formula & space group & case & expt. & functional & remark & maximum site-projected spin moment [μB] \\
\hline
theta-Al2O3 & - & Mo_Al defect (6-fold site), substitution level 1/12 & - & GAM & doubtful: differences from other cells or methods may come from unequal k-meshes, smearings or other settings & 2.576 \\
MgMnAu2 & - & thin film exposing the (110) face, approx. thickness 9 Å, Zn instead of the outermost Mg & - & PBEsol & - & 4.157 \\
LuSeO3F & P21/m & H_O defect (3-fold site), substitution level 1/12 & - & r²SCAN+D3(BJ)-ATM & doubtful: differences from other cells or methods may come from unequal k-meshes, smearings or other settings & 0.178 \\
ilmenite-type NiTiO3 & - & - & ordered moment = 2.2 μB (trigonal, for Ni, 4.2 K) & r²SCAN & not the ground state & 1.656 \\